First-principles data

compound & system & method & remark & Si-29 contact hyperfine constant [MHz] & ²⁹Si anisotropic HFCC A$_{aniso}$ (A∥ = A$_{iso}$ + 2A_aniso) [MHz] \\
\hline
Si-I & Tc interstitial, charge 0, spin 1/2, about D2d symmetry, nucleus: Si with 4 Si at 2.35 to 2.39 Å and 1 Tc at 2.74 Å, 2.74 Å from the atom with the most spin, mean of 4 alike & DD-PBE0 on HSE06 geometries & sensitive to the k-mesh; the isotropic part lacks core polarization & 11.7 & -0.38 \\